First-principles data

AgAl₂S₄ [I4/mmm, no. 139] / PBE / density: 3.138 g/cm³ / mean distance to the nearest neighbour: 2.254 Å / lattice constant a: 4.842 Å / lattice constant c: 13.09 Å / mean distance from the Al site to its first shell of neighbours: 2.128 Å